SiS2 (001) (space group Pa-3, No. 205), d_slab = 8.5 Å by GGA-PBEsol (remark: doubtful: the cells may differ in a second way, such as a distortion that only some of them made, so their differences needn't come from the stated change) => surface formation energy -0.90 J m⁻²
Ag (110) (space group Fm-3m, No. 225), d_slab = 5.7 Å by CHGNet 0.3.0 (machine-learned potential) => surface formation energy 0.63 J m⁻²; vs experiment: Ag (Fm-3m): mean surface energy 1.14 J/m²